formula; case; functional; remark; average ECN of Sc; average Sc bond length [Å]; average atoms-in-molecules (AIM) charge on scandium [e]; average change in the vectors between bonded atoms far from any dopant [Å]
isolated (0001)-oriented La2O3 film with 6 cation layers, taken from the hexagonal P-3m1 structure; 2×2 periodicity, unpassivated, Sc substituted for La at 1 per 53 Å² cell in cation layer 1 from the surface, orientation indexed to a = 3.9 Å, b = 3.9 Å, c = 6.1 Å; r2SCAN+rVV10; "not checked against measurements; includes a lasting rearrangement of the host"; 3.9; 1.974; 1.97; 0.04